formula; symmetry; theory; remark; bulk over shear modulus; longitudinal sound speed [km/s]; transverse sound speed [km/s]; mean sound speed [km/s]; Debye temperature [K]; minimum lattice thermal conductivity [W/(m K)]
TiNb3(PO4)6; P1; r²SCAN+U; -; 2.13; 6.23; 3.35; 3.74; 459; 1.2
BiSn5Te4; I4/mmm; r²SCAN+rVV10; metallic, and in good metals electrons carry most of the heat; 1.78; 3.47; 1.97; 2.19; 207; 0.41
Na2Mg(SeO4)2·2H2O; P-1; r2SCAN meta-GGA; -; 1.80; 4.99; 2.82; 3.14; 423; 1.2
ErPt2Si2; P4/nmm; r2SCAN meta-GGA; metallic, and in good metals electrons carry most of the heat; 6.47; 4.13; 1.48; 1.68; 195; 0.60
Mg2SnBi; P4/mmm; r²SCAN+rVV10; metallic, and in good metals electrons carry most of the heat; 6.00; 3.12; 1.15; 1.31; 134; 0.36
YMg3Al8; P3m1; r2SCAN meta-GGA; metallic, and in good metals electrons carry most of the heat; 2.17; 6.51; 3.48; 3.89; 435; 1.1
La2Rh4ZnGa3; P-4m2; r2SCAN meta-GGA; metallic, and in good metals electrons carry most of the heat; 4.07; 4.39; 1.89; 2.14; 239; 0.64
C7H7KO6S; P-1; r²SCAN+rVV10; -; 2.73; 3.84; 1.91; 2.14; 292; 0.89
Ta2NbW; P4/mmm; r2SCAN meta-GGA; metallic, and in good metals electrons carry most of the heat; 4.26; 4.32; 1.83; 2.07; 237; 0.66
scandium phosphate; Cmcm; r2SCAN meta-GGA; -; 1.56; 7.59; 4.46; 4.94; 646; 1.8
SrTi2O5; Cmcm; r2SCAN meta-GGA; -; 2.67; 7.04; 3.52; 3.95; 511; 1.5
Mn2FeAl3; P4/mmm; r2SCAN meta-GGA; metallic, and in good metals electrons carry most of the heat; 1.50; 6.62; 3.93; 4.36; 548; 1.4
barium cobalt orthosilicate; P6_3; r²SCAN+U; -; 2.28; 5.15; 2.71; 3.03; 366; 0.97
Hf5Pd3; P4/mmm; r2SCAN meta-GGA; metallic, and in good metals electrons carry most of the heat; 2.76; 3.99; 1.97; 2.21; 246; 0.62
La2GaAs; Cmcm; r²SCAN+rVV10; metallic, and in good metals electrons carry most of the heat; 1.87; 4.16; 2.32; 2.59; 250; 0.52
Sc4Ru5Sn; P4/mmm; r2SCAN meta-GGA; metallic, and in good metals electrons carry most of the heat; 2.23; 5.61; 2.97; 3.32; 390; 1.0
Pd3Cu2Zn; P-3m1; r2SCAN meta-GGA; metallic, and in good metals electrons carry most of the heat; 2.87; 4.86; 2.37; 2.66; 333; 0.95
Rb2Si4O9; P6_3/m; r2SCAN meta-GGA; -; 1.42; 7.21; 4.35; 4.81; 616; 1.6
Ba5In2P6; Pbam; r²SCAN+rVV10; -; 1.56; 4.21; 2.47; 2.74; 263; 0.53
LaCuS2; P21/c; r2SCAN meta-GGA; -; 1.83; 4.81; 2.70; 3.01; 326; 0.75
C14H14CoN8O2; P21/c; r²SCAN+rVV10; -; 1.98; 3.97; 2.18; 2.43; 341; 1.0
CrV2S6; P2/c; r²SCAN+rVV10; -; 1.64; 4.32; 2.51; 2.78; 315; 0.75
Sr4In3Sn; Pmm2; r2SCAN meta-GGA; metallic, and in good metals electrons carry most of the heat; 1.46; 3.54; 2.12; 2.34; 212; 0.40
Zr4Ni3Pt; Pmm2; r2SCAN meta-GGA; metallic, and in good metals electrons carry most of the heat; 3.60; 4.90; 2.21; 2.49; 286; 0.77
Ti4RhAu; P4/mmm; r2SCAN meta-GGA; metallic, and in good metals electrons carry most of the heat; 2.27; 5.44; 2.86; 3.20; 377; 0.97
Ag2HgSnTeS3; Cm; r²SCAN+rVV10; -; 3.60; 3.22; 1.45; 1.64; 164; 0.39
Ti3Co2Zn; P4/mmm; r2SCAN meta-GGA; metallic, and in good metals electrons carry most of the heat; 1.87; 6.22; 3.48; 3.87; 478; 1.3
Sr6IrPd; C2/m; r²SCAN+rVV10; metallic, and in good metals electrons carry most of the heat; 1.63; 2.85; 1.66; 1.84; 158; 0.29
Ba2CuO3; Immm; r2SCAN meta-GGA; -; 2.23; 4.82; 2.55; 2.85; 330; 0.83
Sc2PtAl8; P4/mmm; r2SCAN meta-GGA; metallic, and in good metals electrons carry most of the heat; 1.46; 6.69; 4.01; 4.43; 511; 1.2
Mg4Pd2Zn; P4/mmm; r2SCAN meta-GGA; metallic, and in good metals electrons carry most of the heat; 2.63; 4.69; 2.35; 2.64; 299; 0.76
Sr8PtP2; C2/m; r2SCAN meta-GGA; metallic, and in good metals electrons carry most of the heat; 1.83; 3.44; 1.93; 2.15; 187; 0.35